| Crystal | System | Theory | Remark | Result |
|---|---|---|---|---|
| amorphous Hf<sub>0.57</sub>La<sub>0.43</sub>O<sub>1.13</sub>N<sub>0.44</sub> | - | r2SCAN+rVV10 | a learned potential made the glass | harmonic heat capacity (500 K) 0.315 J/(g K); harmonic heat capacity (600 K) 0.323 J/(g K) |
| amorphous AlN | Gd on Al's site, mean over sites | hybrid DFT (HSE06) | this method missed its lab check in oxides; a learned potential made the glass; only 3 of 6 sites gave a value | vertical level above valence band (charge +1 to 0) 1.10 eV; vertical level below conduction band (charge +1 to 0) 2.42 eV |
| amorphous La<sub>2</sub>O<sub>3</sub>-HfO<sub>2</sub>-ZrO<sub>2</sub>-Sc<sub>2</sub>O<sub>3</sub> (molar ratio 35.3:33.1:23:8.6) | - | r2SCAN+rVV10 | a learned potential made the glass | Cahill-Pohl minimum thermal conductivity at 300 K 0.82 W/(m K); Cahill-Pohl minimum thermal conductivity at high temperature 0.90 W/(m K); longitudinal speed of sound 4.79 km/s; transverse speed of sound 2.45 km/s |
| Fe<sub>52</sub>Cr<sub>25</sub>B<sub>23</sub> glass | - | DFT (r2SCAN) | a learned potential made the glass | density 7.01 g/cm³ |